According to RPBE//r2SCAN+rVV10, the reaction BCl3(g) + H* → BCl2* + HCl(g) (exchange with a surface group; the two bonds swap partners) at a surface Si atom on hydrogen-terminated Si(001)-2×1 surface (2.36 nm² cell) (remark: not checked against measurements) has an adsorption energy prior to reaction, negative for binding of 0.20 eV, a reaction energy from separated reactants to separated products of 0.83 eV, an E_rxn with the gaseous product still adsorbed, relative to the separated reactants of 1.02 eV and a ΔE_des of the gaseous product of -0.19 eV.